Calculated properties

PbCdSe2 (space group P63mc, No. 186), ε_[11-20] = -1.5%, uniaxial by hybrid DFT (HSE06) → calculated smallest direct gap 1.735 eV
half-Heusler HfPtPb by hybrid DFT (HSE06) (remark: doubtful: two programs disagree under PBEsol) → calculated smallest direct gap 1.605 eV
In2Ga2SSe3 (space group Pm) by N12-SX → calculated smallest direct gap 1.682 eV
Rb2PbTe2 (space group Ibam, No. 72), +1.5% isotropic strain within the (001) plane by ωB97X → calculated smallest direct gap 5.479 eV
Cd3HgS4 (space group R3m, No. 160), +3% isotropic strain within the (11-20) plane by hybrid DFT (HSE06) → calculated smallest direct gap 1.253 eV, median energy of the optical transitions 6.192 eV
InAlN2 (space group Pca21, No. 29) by DFT (r2SCAN) → calculated smallest direct gap 2.006 eV; vs experiment: Al0.5In0.5N (alloy, wurtzite, P63mc): optical gap 2.56 eV (film, sputtered on sapphire, degenerate n-type 10^20-10^21 cm-3, Burstein-Moss shifted)
ilmenite-type zinc metatitanate (space group R-3, No. 148), +2% isotropic strain within the (0001) plane by HSEsol → calculated smallest direct gap 4.742 eV; vs experiment: unstrained ZnTiO3 (R-3): band gap 3.06 eV
ZrTa3O6 (space group R-3, No. 148) by GW (G0W0 from PBEsol) → calculated smallest direct gap 2.153 eV
Sn3Br2I4 (space group P-3m1, No. 164), at p = 6 GPa by GW (G0W0 from r2SCAN) → calculated smallest direct gap 1.967 eV
Ga4Al3P4As3 (space group Imm2, No. 44) by HSEsol+SOC → calculated smallest direct gap 1.701 eV
BaSrZr2O6 (space group R3m, No. 160), at p = 20 GPa by DFT (r2SCAN) → calculated smallest direct gap 4.052 eV
Ag2ZnSnS3Te (space group Cm, No. 8), shear strain of +1.5% between the [100] and [010] directions by MN15 → calculated smallest direct gap 2.310 eV
CaSbSe3 (space group R-3), on the lattice of CaSbS3 by HSE06+D3(BJ) → calculated smallest direct gap 2.037 eV
GeCl3 (space group R-3, No. 148), at p = 1 GPa by PBEsol0 → calculated smallest direct gap 5.613 eV, median energy of the optical transitions 10.88 eV
Cd5OTe4 (space group I-4m2) by r2SCAN0 → calculated smallest direct gap 2.134 eV
Cs4Cu2PBi (space group Amm2, No. 38) by hybrid DFT (HSE06) → calculated smallest direct gap 1.553 eV, median energy of the optical transitions 3.965 eV